First-principles data

Formula	Symmetry	Case	Functional	Remark	Result
ZnO	-	defect pair of a sodium-on-zinc substitution and a silver-on-zinc substitution, charge -1, spin 1/2, about Cs symmetry, nucleus: Na with 4 O at 2.17 to 2.25 Å, part of the defect, 2.96 Å from the atom with the most spin	r2SCAN on HSE06 geometries	sensitive to the k-mesh	quadrupole coupling eQVzz/h of ²³Na 1.49 MHz; net spin on the atom (in its Voronoi cell) 0.003 electrons
the reaction HCl* → Cl* + H* on Al/Ir-terminated IrAl(110) precovered with 7.8 Cl per nm²	-	1.02 nm² cell	harmonic transition-state theory on optB88-vdW//rev-vdW-DF2	the same calculation in rev-vdW-DF2 missed its lab check on clean surfaces' barriers; the barrier may be too high, as the path starts above the reactants' lowest state; the layer rearranges into a higher form than its reference, and a lower one may exist	log10 of the forward rate constant in s⁻¹ (200 °C) 2.8; log10 of the forward rate constant in s⁻¹ (300 °C) 4.3; log10 of the forward rate constant in s⁻¹ (400 °C) 5.3; log10 of the reaction probability per collision from the gas (300 °C, if the layer doesn't block it) -8.1
[Ag(C2H2N3)2]⁻(aq)	-	linear, singlet, ligand bound by 2 ring N; ligand, in any protonation state: 1,2,4-triazole	ωB97M-V/SMD//B3LYP-D4 with no outer waters	-	HOMO energy -9.190 eV; LUMO energy (may be a diffuse state) 1.117 eV; continuum solvation energy -216.7 kJ/mol; dipole moment (about the center of mass) 1.95 D
clean Mo(110) + 3.6 Br/nm²	-	recoil ejection of MoBr from the surface, kick along the outward normal to the group MoBr as a whole with ligands that it shared with its neighbours, which has 10 Mo-Mo and 2 Br-Mo bonds to the surface and whose Mo lies 2.07 Å below the highest atom, 0.84 nm² cell at 0 K	r2SCAN	-	mean length of its Mo-Mo bonds to the surface (before the kick) 2.88 Å; mean length of its Br-Mo bonds to the surface (before the kick) 2.73 Å; Mo-Br bond length within the group (before the kick) 2.66 Å; total Bader charge of the group (before the kick) -0.43 e; Bader charge of the kicked Mo (before the kick) 0.11 e; mean Bader charge of the Mo bonded to it (before the kick) 0.06 e
F-43m GaAs host with manganese incorporated at 3.12% of the gallium lattice positions (6.9×10²⁰ cm⁻³)	-	periodic dopant array, charge state q = 0, cell fixed to the undoped r2SCAN lattice, local symmetry -43m, no SOC	LAK on r2SCAN geometries	not checked against measurements	energy of the conduction valley at L relative to the band edge (undoped host) 0.269 eV; change on doping in the energy of the conduction valley at L relative to the band edge 0.003 eV
bare (111)-oriented copper surface	-	C atom (bonded to 3 H and As; one of 3 alike) of intact adsorbed AsMe3, adsorbate coverage of 1.14 per nm²	r2SCAN on r2SCAN+rVV10 geometries	-	Bader charge of C (ground state) -0.37 e
MoO2Cl2 on bare TiO2 anatase (001)	-	molecular adsorption, coverage 0.78 nm⁻²	ωB97M-V//r2SCAN+rVV10	not checked against measurements; partly dissociated, with a bond stretched by over 18%; the real surface's reconstruction is left out; the surface is metastable, as it has a lower form; a bond of the surface opens	adsorption energy (negative if bound) -3.40 eV
indium zinc oxide (amorphous, 2 In per 1 Zn)	-	In atom (bonded to 6 O; 3.47 Å from the defect) at interstitial H (charge -1; as a hydroxyl; nearest metals Zn at 2.3 Å, In at 2.5 Å, In at 2.7 Å, In at 2.8 Å and In at 2.9 Å)	HSE06 on r2SCAN geometries	such values missed their lab check, which had only other elements; a learned potential made the glass; it may ionize in a larger cell; metals trap two of the electrons, and in HSE06 such forms are almost never as stable as charge +1	quadrupole coupling C_Q of ¹¹⁵In 199 MHz
bare In0.5Ga0.5As(110)	-	etch step (*As)(*Cl)GaCl2 → the surface without it + GaCl3(g) (GaCl3 leaving; once the site has reacted with 3 Cl2), 1.46 nm² cell	ωB97M-V//r2SCAN+rVV10	not checked against measurements; the alloy is an ordered stand-in	reaction energy (to the separated products) 1.17 eV
product complex of the gas-phase protolysis Rh(CH2CHCHCH2)Cp + HCl → Rh(CH2CHCHCH2)Cl + CpH	-	2S+1 = 1	ωB97X-D3(BJ)	-	H-C distance (bond that the reaction forms) 1.10 Å; H-C Mayer bond order (bond that the reaction forms) 0.94
HfO2	-	recoiling O atom, monoclinic baddeleyite structure, axes a < b < c, β = 99°, bonded to 4 Hf, 192-atom cell at 0 K, kicked along [-0.2 -0.29 -1], 33° from pointing at a bonded neighbour, on a line that passes 0.9 Å from the O atom 2.5 Å ahead, one trajectory after a recoil of 42.8 eV	r2SCAN molecular dynamics	-	kinetic energy of the struck atom (at 313.28 fs) 0.01 eV; kinetic energy of the struck atom (at 469.72 fs) 0.05 eV; kinetic energy of the struck atom (at 702.22 fs) 0.01 eV
Si2CN4	Aea2, orthorhombic	tungsten-on-carbon substitution	r2SCAN	the spin is unsure	unpaired electrons (charge +2) 0.0; unpaired electrons (charge +1) 1; unpaired electrons (charge 0) 0.0; unpaired electrons (charge -1) 1; unpaired electrons (charge -2) 0.0; unpaired electrons (charge -3) 1